First-principles data

hydroxylated α-phase Al2O3(0001) at 15.3 bridging OH per nm², reaction O-Ta(NMe2)4* + H2O → O-Ta(NMe2)3(OH)* + HNMe2 (co-reactant's ligand exchange; following O-H* + Ta(NMe2)5 → O-Ta(NMe2)4* + HNMe2; the grafted Ta is bonded to one O of the surface), 1.37 nm² cell
functional: HSE06-D3(BJ)//r²SCAN+rVV10
calculated band gap of the thin slab before the reaction step (surface states included): 4.08 eV
position of the slab's highest filled level on the vacuum scale prior to the reaction step: -4.94 eV
slab ε_LUMO referenced to the vacuum level (before reaction): -0.86 eV
calculated energy gap of the thin slab including surface states at the reaction's saddle point: 3.59 eV
calculated E_gap (thin slab, incl. surface states, after reaction, any gas product removed): 4.48 eV
position of the slab's highest filled level on the vacuum scale following the reaction and release of any volatile product: -5.47 eV